Calculated properties

In2Al2N3As [Cm] / PBEsol / volume 15.5 Å³/atom
Cd3Se2S [Cmc21] / B3LYP / calculated band gap 2.00 eV
ordered Mg0.6Hg0.4Te [R3m] / HSE06 (remark: without LO-TO splitting) / highest zone-center phonon 273 cm-1
indium(I) sulfide [P-3m1] / BEEF-vdW / density of states within about 0.2 eV of the Fermi level 0.180 states/eV per atom / mean Fermi velocity 6.458 10⁵ m/s
VMoN2 [P-3m1] / PBEsol / resistivity times mean free path, ρλ (in the basal plane) 6.324 10⁻¹⁶ Ω m² / resistivity times mean free path, ρλ (along c) 8.743 10⁻¹⁶ Ω m²
cubic zinc peroxide, -4.5% isotropic strain within the (001) plane / PBEsol (remark: without LO-TO splitting) / highest zone-center phonon 894 cm-1
K2NaTa3O9 [P-3m1] / MACE-MPA-0+D3(BJ) (machine-learned potential) / lowest optical phonon at the zone centre (negative if imaginary) 51.74 cm⁻¹
tellurantimony (antimony(III) telluride), sheared by +3.6% between the [1-100] and [11-20] axes / r2SCAN+D3(BJ) / energy relative to the unstrained cell 3.817 meV/atom / shear stress 1.037 GPa
wurtzite-kesterite silver zinc tin sulfide, +1.5% biaxial strain in (001), no Poisson relaxation / PET-MAD-S 1.6 (machine-learned potential) (remark: without LO-TO splitting) / highest zone-center phonon 324 cm-1
CoPtSe4 [P2/m], -3% strain applied along the [010] axis / rVV10 / density of states within about 0.2 eV of the Fermi level 0.419 states/eV per atom / energy relative to the unstrained cell 6.645 meV/atom / uniaxial stress, positive in tension -3.308 GPa
BePb3STe3 [R3m] / LDA / volume 32.2 Å³/atom
ordered Al0.25Ga0.75OF [P3m1] / HSE06+D3(BJ) (remark: without LO-TO splitting) / highest zone-center phonon 732 cm-1